At the r2SCAN ΔSCF on r2SCAN+rVV10 geometries level, a surface O atom (bonded to H and Si, and to Al of the adsorbate; 3.3 Å below the adsorbate-free surface's top heavy atom) beside intact adsorbed AlCl3 on α-cristobalite SiO2(101) surface with 2.4 OSi(CH3)3 and 2.4 OH groups per nm² (coverage 0.61 per nm²) (remark: its lab check passed, but had no case like this; one of several forms of this termination) shows an O 1s BE (vs. E_vac of the adsorbate-free surface, one-point calibration to experiment) of 539.69 eV, a ΔBE(O 1s) vs. the substrate peak of 2.43 eV, an initial-state O 1s chemical shift referenced to the substrate signal of 2.21 eV and a core-hole screening contribution to the O 1s BE shift relative to the substrate signal of 0.22 eV.